Formula & Symmetry & System & Theory & Remark & Result \\
\hline
cubic Y₂O₃ & - & silver-for-yttrium substitution, 8a site, CN = 6 (O), d_avg = 2.28 Å & DD-RSH-CAM & less sure for a partly filled d or f shell; the host's gap may be too wide & (−1/0) thermodynamic transition level above the valence band edge 2.46 eV; (−1/0) thermodynamic transition level below the conduction band edge 4.62 eV; (−2/−1) thermodynamic transition level above the valence band edge 3.17 eV; (−2/−1) thermodynamic transition level below the conduction band edge 3.91 eV \\
cubic In₂O₃ & - & boron-for-indium substitution, 24d Wyckoff site with 6 oxygen neighbors, average site–O distance 2.19 Å & HSE & the carriers may be the host's own; a charge may not be stable; the host's gap may be too narrow & (+2/+4) thermodynamic transition level above the valence band edge 0.48 eV; (+2/+4) thermodynamic transition level below the conduction band edge 2.13 eV; (0/+2) thermodynamic transition level above the valence band edge 1.15 eV; (0/+2) thermodynamic transition level below the conduction band edge 1.45 eV \\
tetragonal BaTiO3 & P4mm & P on O's site, on the 1b site with 2 Ti neighbours at a mean 2.05 Å & r2SCAN with HSE06 band edges & the perfect host is probably unstable at 0 K; an unsure finite-size correction; the host's gap is unsure; this method missed its lab check & (+3/+5) thermodynamic transition level above the valence band edge 2.39 eV; (+3/+5) thermodynamic transition level below the conduction band edge 0.92 eV \\
ScAl7N8 & Cm & interstitial Co, an ordered alloy & DD-RSH-CAM & a lower state may be missing; less sure for a partly filled d or f shell; this method missed its lab check & (+1/+2) thermodynamic transition level above the valence band edge 3.19 eV; (+1/+2) thermodynamic transition level below the conduction band edge 2.82 eV; (0/+1) thermodynamic transition level above the valence band edge 5.15 eV; (0/+1) thermodynamic transition level below the conduction band edge 0.86 eV; (−1/0) thermodynamic transition level above the valence band edge 5.64 eV; (−1/0) thermodynamic transition level below the conduction band edge 0.37 eV \\
Si & - & defect pair of an oxygen interstitial and a fluorine interstitial, most favourable atomic arrangement for each defect charge & DD-r2SCAN & - & (−1/+1) thermodynamic transition level above the valence band edge 0.69 eV; pressure coefficient of the energy separation from the VBM up to the (+1/-1) level -21 meV/GPa; pressure coefficient of E_C − ε(+1/-1) 4 meV/GPa \\
Al interstitial in a-MgSiO₃ & - & averaged over the lowest-energy site in each cell & HSE06 on r2SCAN geometries & not checked against measurements; a learned potential made the glass; a charge between them is left out, as it didn't stay on the guest & (+1/+3) thermodynamic transition level above the valence band edge 3.82 eV \\
monoclinic HfO₂ & P2₁/c, No. 14 & carbon interstitial & r2SCAN with HSE06 band edges & a lower state may be missing; an unsure finite-size correction; the host's gap may be too narrow & (+2/+4) thermodynamic transition level above the valence band edge 1.98 eV; (+2/+4) thermodynamic transition level below the conduction band edge 3.71 eV \\
cubic SrTiO3 & Pm-3m & La on Ti's site & r2SCAN with HSE06 band edges & less sure for a partly filled d or f shell; the host's gap is unsure; this method missed its lab check & (−1/+1) thermodynamic transition level above the valence band edge 0.93 eV; (−1/+1) thermodynamic transition level below the conduction band edge 2.40 eV \\
rhombohedral YOF & - & carbon-for-oxygen substitution & r2SCAN with HSE06 band edges & a charge may not be stable; the host's gap may be too narrow & (+1/+2) thermodynamic transition level above the valence band edge 3.23 eV; (+1/+2) thermodynamic transition level below the conduction band edge 3.41 eV; (0/+1) thermodynamic transition level above the valence band edge 3.44 eV; (0/+1) thermodynamic transition level below the conduction band edge 3.20 eV; (−1/0) thermodynamic transition level above the valence band edge 3.56 eV; (−1/0) thermodynamic transition level below the conduction band edge 3.08 eV \\
Si on In's site in free-standing monolayer InSe & - & - & r2SCAN+rVV10 & a shallow level, mostly set by the cell's size; depends on the cell's size; such values missed their lab check & (0/+1) thermodynamic transition level above the valence band edge 1.68 eV; (0/+1) thermodynamic transition level below the conduction band edge 0.39 eV; position of the +1/0 defect transition level relative to E_vac -4.59 eV \\
GaN & - & nickel-for-gallium substitution, most favourable atomic arrangement for each defect charge & HSE & not checked against measurements & (−1/0) thermodynamic transition level above the valence band edge 1.69 eV; pressure coefficient of the energy separation from the VBM up to the (0/-1) level 15 meV/GPa; pressure coefficient of E_C − ε(0/-1) 23 meV/GPa \\
4H-SiC & P63mc & O on C's site, in its lowest form at each charge & DD-r2SCAN & its two charges lie on unlike sites or axes; not checked against measurements & (0/+1) thermodynamic transition level above the valence band edge 2.51 eV; pressure coefficient of the energy separation from the VBM up to the (+1/0) level 8 meV/GPa; pressure coefficient of E_C − ε(+1/0) -5 meV/GPa \\
adatom of H on free-standing monolayer WS2 (2H) under 4% biaxial tension & - & - & rev-vdW-DF2 & a shallow level, mostly set by the cell's size; depends on the cell's size; the same atoms are lower as another defect; such values missed their lab check & (0/+1) thermodynamic transition level above the valence band edge 0.60 eV; (0/+1) thermodynamic transition level below the conduction band edge 0.41 eV; position of the +1/0 defect transition level relative to E_vac -5.14 eV \\
interstitial oxygen in amorphous InGaZnO₄ quenched at 270 K/ps & - & at a site where it rests at charge 0 as a peroxide ion, with O bonded to Zn at 2.00 Å, In at 2.07 Å, Ga at 2.30 Å, and O bonded to Ga at 1.95 Å, In at 2.31 Å, In at 2.56 Å & r²SCAN & a learned potential made the glass; not checked against measurements, and a related check on crystals missed; one site in one model; includes a lasting rearrangement of the glass & (−2/0) thermodynamic transition level above the valence band edge 0.55 eV \\
2H-MoS₂ & - & hafnium-for-molybdenum substitution & r2SCAN+rVV10 with HSE06 band edges & spin-orbit coupling matters here, and is left out; less sure for a partly filled d or f shell & (−1/0) thermodynamic transition level above the valence band edge 0.38 eV; (−1/0) thermodynamic transition level below the conduction band edge 1.10 eV; (−2/−1) thermodynamic transition level above the valence band edge 0.79 eV; (−2/−1) thermodynamic transition level below the conduction band edge 0.68 eV \\
α-Al₂O₃ & - & ruthenium-for-aluminum substitution, spin magnetic moments of 1 and 2 μB in charge states -2 and -3, respectively, metastable in charge state -2 & HISS & one charge is never the lowest (negative U); this method missed its lab check & (−3/−2) thermodynamic transition level above the valence band edge 8.04 eV; (−3/−2) thermodynamic transition level below the conduction band edge 1.41 eV \\
ordered Hf₀.₅Zr₀.₅O₂ & Cmmm, No. 65 & hydrogen-for-oxygen substitution, Wyckoff site 4g with 1 Hf and 2 Zr neighbors at an average distance of 2.10 Å & DD-RSH-CAM & the carriers may be the host's own; this method missed its lab check & (0/+1) thermodynamic transition level above the valence band edge 5.63 eV; (0/+1) thermodynamic transition level below the conduction band edge 0.83 eV \\
sinoite (Si₂ON₂) & - & boron-for-oxygen substitution & HSE & the host's gap may be too narrow & (+1/+3) thermodynamic transition level above the valence band edge 0.95 eV; (+1/+3) thermodynamic transition level below the conduction band edge 5.65 eV; (0/+1) thermodynamic transition level above the valence band edge 2.52 eV; (0/+1) thermodynamic transition level below the conduction band edge 4.07 eV; (−1/0) thermodynamic transition level above the valence band edge 3.68 eV; (−1/0) thermodynamic transition level below the conduction band edge 2.92 eV \\
AlN & - & defect pair of a hydrogen interstitial and a germanium-for-aluminum substitution, most favourable atomic arrangement for each defect charge & r²SCAN & the pair may not be bound; not checked against measurements & (0/+2) thermodynamic transition level above the valence band edge 2.08 eV; pressure coefficient of the energy separation from the VBM up to the (+2/0) level -9 meV/GPa; pressure coefficient of E_C − ε(+2/0) 51 meV/GPa \\
inverse spinel Zn₂SnO₄ & P4₁22, No. 91 & antimony-for-zinc substitution, Wyckoff 4c, CN = 4 (O), d_avg = 1.99 Å & DD-RSH-CAM & the host's gap may be too wide & (+1/+3) thermodynamic transition level above the valence band edge 2.99 eV; (+1/+3) thermodynamic transition level below the conduction band edge 1.79 eV \\
beta-Ga₂O₃ & C2/m, No. 12 & tellurium-for-oxygen substitution, 3-coordinate O site, mean O–Ga bond length 1.91 Å, spin-only moments 0 μB (charge +4) and 1 μB (charge +3) & HISS & the same atoms are lower as another defect; one charge is never the lowest (negative U); an unsure charge correction; this method missed its lab check & (+3/+4) thermodynamic transition level above the valence band edge 2.63 eV; (+3/+4) thermodynamic transition level below the conduction band edge 2.76 eV \\
C & Fd-3m & Be on C's site, in its lowest form at each charge & DD-r2SCAN & - & (−2/−1) thermodynamic transition level above the valence band edge 2.39 eV; pressure coefficient of the energy separation from the VBM up to the (-1/-2) level -1 meV/GPa; pressure coefficient of E_C − ε(-1/-2) 6 meV/GPa \\
m-ZrO₂ & - & chromium-for-zirconium substitution, net magnetization 3 μB (q = -1), 4 μB (q = -2) & r²SCAN & this method missed its lab check & (−2/−1) thermodynamic transition level above the valence band edge 3.97 eV; (−2/−1) thermodynamic transition level below the conduction band edge 0.18 eV \\
ZnSe & - & iron interstitial & HSE & a lower state may be missing; less sure for a partly filled d or f shell; the host's gap may be too narrow; this method missed its lab check & (+1/+2) thermodynamic transition level above the valence band edge 1.10 eV; (+1/+2) thermodynamic transition level below the conduction band edge 1.32 eV \\
Ni adsorbed on free-standing monolayer 1T-SnS₂ & - & - & rev-vdW-DF2 & such values missed their lab check & (+1/+2) thermodynamic transition level above the valence band edge -0.87 eV; (+1/+2) thermodynamic transition level below the conduction band edge 2.36 eV; position of the +2/+1 defect transition level relative to E_vac -7.82 eV; (0/+1) thermodynamic transition level above the valence band edge 0.46 eV; (0/+1) thermodynamic transition level below the conduction band edge 1.03 eV; position of the +1/0 defect transition level relative to E_vac -6.49 eV \\
AlAs & - & lanthanum-for-aluminum substitution & r2SCAN with HSE06 band edges + a polaron self-interaction correction & less sure for a partly filled d or f shell; may be too deep & (0/+1) thermodynamic transition level above the valence band edge 0.38 eV; (0/+1) thermodynamic transition level below the conduction band edge 1.71 eV \\
vacancy of S in free-standing monolayer WSSe (Janus 2H) & - & - & r2SCAN+rVV10 + spin-orbit coupling & such values missed their lab check & (−1/0) thermodynamic transition level above the valence band edge 1.52 eV; (−1/0) thermodynamic transition level below the conduction band edge 0.06 eV; position of the 0/-1 defect transition level relative to E_vac -3.91 eV \\
GeSi3 & P-4m2 & Pt on Ge's site, an ordered alloy & HSE & spin-orbit coupling matters here, and is left out; less sure for a partly filled d or f shell; this method missed its lab check & (0/+1) thermodynamic transition level above the valence band edge 0.14 eV; (0/+1) thermodynamic transition level below the conduction band edge 0.79 eV \\
zincblende CdS & F-43m, No. 216 & chlorine interstitial & HSE & a lower state may be missing; this method missed its lab check & (−1/+1) thermodynamic transition level above the valence band edge 1.34 eV; (−1/+1) thermodynamic transition level below the conduction band edge 0.77 eV \\
β-Si3N4 & P63/m & interstitial Ag, net spin 0 μB at charge -1 and 1 μB at charge -2 & HSE & one charge is never the lowest (negative U) & (−2/−1) thermodynamic transition level above the valence band edge 5.35 eV; (−2/−1) thermodynamic transition level below the conduction band edge 0.41 eV \\
α-quartz SiO2 & P3221 & B on Si's site next to C on O's site, in its lowest form at each charge & r²SCAN & its two charges lie on unlike sites or axes; not checked against measurements & (−1/0) thermodynamic transition level above the valence band edge 4.26 eV; pressure coefficient of the energy separation from the VBM up to the (0/-1) level 45 meV/GPa; pressure coefficient of E_C − ε(0/-1) 48 meV/GPa \\
Ge & - & potassium interstitial & DD-RSH-CAM + a hydrogenic model with r2SCAN's band mass & an unsure finite-size correction; a lower state may be missing; spin-orbit coupling matters here, and is left out; too shallow, from the light mass at Γ; this method missed its lab check & (0/+1) thermodynamic transition level above the valence band edge 0.71 eV; (0/+1) thermodynamic transition level below the conduction band edge 0.00 eV \\